| crystal | symmetry | method | remark | highest zone-center phonon frequency [cm⁻¹] |
|---|---|---|---|---|
| HfTiNiSi3 | Amm2 | MACE-MPA-0 (machine-learned potential) | without LO-TO splitting | 317 |
| Ru2PtGa3 | P4/mmm | PET-OMAD-S (machine-learned potential) | without LO-TO splitting | 232 |
| LiBa2AgP2 | P-6m2 | SevenNet-0+D3(BJ) (machine-learned potential) | without LO-TO splitting | 351 |
| Hf2Mn3Fe | P63/mmc | PBEsol | without LO-TO splitting | 320 |
| NiAl12 | Im-3 | EAM (force field) | without LO-TO splitting | 269 |
| ScHfTaO6 | P42nm | PBEsol | without LO-TO splitting | 821 |
| Ti2CoCu | Fm-3m | EAM (force field) | without LO-TO splitting | 261 |
| V3Ru4Zn | R-3m | PBEsol | without LO-TO splitting | 264 |
| BaAg3Sb2 | C2/m | PET-OMAD-S (machine-learned potential) | without LO-TO splitting | 159 |
| La3GaO | P4/mmm | MACE-MPA-0 (machine-learned potential) | doubtful: it relaxed to a cell whose proportions differ from the given one's by over 8%; without LO-TO splitting | 254 |
| AgZnAsO4 | I-4 | PBEsol | without LO-TO splitting | 791 |
| MgCoZn12 | C2/m | SevenNet-l3i5 (machine-learned potential) | without LO-TO splitting | 244 |
| MoCo2Al | P4/mmm | PBEsol | without LO-TO splitting | 355 |
| La2Cu3Si | P63/mmc | PET-MAD-S 1.6 (machine-learned potential) | without LO-TO splitting | 253 |
| YIr4Ge6 | I-42m | PET-OMat-S (machine-learned potential) | without LO-TO splitting | 280 |
| FrRbCu2Te2 | Cm | PET-MAD-S 1.6 (machine-learned potential) | without LO-TO splitting | 214 |
| Ta2AgAl3 | P63/mmc | PBEsol | without LO-TO splitting | 527 |
| Fe4CoAl | P4/mmm | PET-OMat-S (machine-learned potential) | without LO-TO splitting | 324 |
| GaAl2AsSb2 | Cm | PBEsol | without LO-TO splitting | 340 |
| La3PdZn | C2/m | PBEsol | without LO-TO splitting | 205 |
| Ni2Sn3 | R-3c | MACE-MPA-0 (machine-learned potential) | without LO-TO splitting | 221 |
| Sc4O | Cmce | MACE-MPA-0 (machine-learned potential) | without LO-TO splitting | 382 |
| Ni5Ge | C2/m | PET-OMat-S (machine-learned potential) | without LO-TO splitting | 286 |
| FePt2Ni2 | R3m | PET-OMat-S (machine-learned potential) | without LO-TO splitting | 272 |
| Zr2RuGa3 | P63/mmc | PBEsol | without LO-TO splitting | 309 |
| Zr2Pd3NiAl2 | P3m1 | EAM (force field) | without LO-TO splitting | 275 |
| Cu3GeO4 | Pmn21 | MACE-MPA-0 (machine-learned potential) | without LO-TO splitting | 689 |
| Hf5Rh4Cu | P4/mmm | PET-MAD-S 1.6 (machine-learned potential) | without LO-TO splitting | 166 |
| LaCu3Ge2 | P63/mmc | PBEsol | without LO-TO splitting | 237 |
| Hf3CuC | Cmcm | PET-OMAD-S (machine-learned potential) | without LO-TO splitting | 583 |
| Co2Ni3Cu | P-3m1 | PBEsol | without LO-TO splitting | 300 |
| Cs2LiFeCl6 | Fm-3m | PET-OMat-S (machine-learned potential) | not the ground state; without LO-TO splitting | 280 |